Crystal & Symmetry & Functional & Remark & Elongation of the equilibrium shape & Flatness of the equilibrium shape & Share of the equilibrium shape on its main form of face [%] & Mean surface energy of the equilibrium shape [J/m²] & Formation energy of a 5 nm particle [eV per atom] & Sphericity of the equilibrium shape \\
\hline
Dy₄Ba₃O₉ & R32, no. 155 & r²SCAN & - & 1.04 & 1 & 48 & 0.96 & -3.352 & 0.921 \\
AgYSe₂ & P2₁2₁2₁, no. 19 & r²SCAN+rVV10 & with most of the surface rearranged & 1.01 & 1.013 & 17 & 0.71 & -1.282 & 0.96 \\